Calculated properties

compound; space group; system; method; remark; result
tetragonal CoNi3Cu4; P4mm; neutral antisite Cu on the Co sublattice, 32-atom cell; GGA-PBEsol; -; "DOS within ~0.4 eV of EF 0.869 states/eV per atom; spin polarization ratio near the Fermi energy -47.32 %; total magnetization of the cell 9.813 μ_B; maximum atom-resolved spin moment 1.701 μ_B"
In3AlP2Sb2; Amm2; -; HSE; -; E_f -0.27 eV per atom
orthorhombic Hf2TaMoSi2(010) surface; Pmc2_1; 16.5 Å film; GGA-PBEsol; -; WF 4.20 eV
rhombohedral Cu3Si2(0001) surface; R-3m; 9.8 Å film; AM05; -; DOS within ~0.2 eV of EF 0.426 states/eV per atom
Hf6CN2; P-31m; -; PET-OMAD-S (machine-learned potential); without LO-TO splitting; top zone-centre optical mode 614 cm⁻¹
tetragonal WMoGeSi3; P4/mmm; Ta incorporated on the W sublattice (next to 2 Ge and 8 Si), 1 in 8; GGA-PBEsol; -; DOS within ~0.4 eV of EF 0.186 states/eV per atom
hexagonal Mg2IrAl3(10-10) surface; P6_3/mmc; 9.1 Å film; r²SCAN; -; WF 3.86 eV
tetragonal La2Pd3AuAs4; P-4m2; neutral missing Pd atom (5-fold site), 30-atom cell, from the pure elements; HSE; doubtful: it includes the strain energy of another functional's geometry; formation enthalpy 1.68 eV
tetragonal Ca2Pt4Zn3Ga; P-4m2; neutral missing Pt atom (site 1 of 3), 30-atom cell, from the pure elements; AM05; doubtful: it includes the strain energy of another functional's geometry; formation enthalpy 1.93 eV
Ti3Ta2NbRu6; P-3m1; neutral Nb-on-Ru antisite (next to 1 Nb, 3 Ta and 4 Ti), 36-atom cell, from the pure elements; GGA-PBEsol; -; formation enthalpy -0.09 eV
rhombohedral Ir3Zn2(10-11) surface; R-3m; 7.1 Å film; HSE; -; computed bandgap 0.00 eV
YCrO3; Pnma; (001) surface, 5.2 Å film; r²SCAN; not the ground state; "average nearest-neighbour interatomic distance 1.982 Å; height difference between the highest and lowest nuclei in the film 4.301 Å; closest atom–atom distance 1.910 Å"
tetragonal SrIrBN(100) surface; P4/nmm; 9.4 Å film; HSE; -; computed bandgap 0.00 eV
Bi2O2Te; I4/mmm; I substituting for Te, 1 in 5; GGA-PBEsol; -; DOS within ~0.4 eV of EF 0.134 states/eV per atom
tetragonal ordered AlP0.25As0.75; P-4m2; Ge incorporated on the P sublattice, 1 in 4; r2SCAN+D3(BJ)-ATM; doubtful; "total magnetization of the cell 0.333 μ_B; maximum atom-resolved spin moment 0.083 μ_B"
LiCuGa2Se4; I-42m; -; PBEsol+D3; -; "directionally averaged hole effective mass (harmonic mean) 0.338 mₑ; polycrystalline shear modulus in the Voigt-Reuss-Hill approximation 21.53 GPa; VRH-averaged elastic modulus E 57.29 GPa; elastic constant C11 73.68 GPa; elastic constant C12 48.71 GPa; elastic constant C13 46.36 GPa"
tetragonal Ca8As5S; I-4; neutral missing As atom (site 2 of 2), 28-atom cell; r2SCAN+rVV10; -; DOS within ~0.4 eV of EF 0.102 states/eV per atom
cubic MgYAuCu(110) surface; F-43m; 7.1 Å film; HSE; -; WF 3.20 eV
trigonal Ta3MoSi2C6; P3m1; -; r²SCAN; -; DOS within ~0.4 eV of EF 0.366 states/eV per atom
tetragonal Zr3Co2Au; P4/mmm; -; HSE12s; doubtful: the cells may be in different spin or electronic states, so their differences needn't come from the stated change; DOS within ~0.4 eV of EF 0.566 states/eV per atom
hexagonal RhAl3(11-20) surface; P6_3/mmc; 10.6 Å film; r2SCAN+D3(BJ); -; WF 4.60 eV
tetragonal MnSe; I-4m2; -; LDA; -; maximum atom-resolved spin moment 4.403 μ_B
cubic Ba4Fe3PbO12; Im-3m; La incorporated on the Ba sublattice, 1 in 8; r²SCAN; -; "DOS within ~0.4 eV of EF 0.111 states/eV per atom; total magnetization of the cell 24.97 μ_B; maximum atom-resolved spin moment 3.458 μ_B"
MnRuRhSi; F-43m; -; v2-sregTM; -; magnetic moment 1.00 μB per atom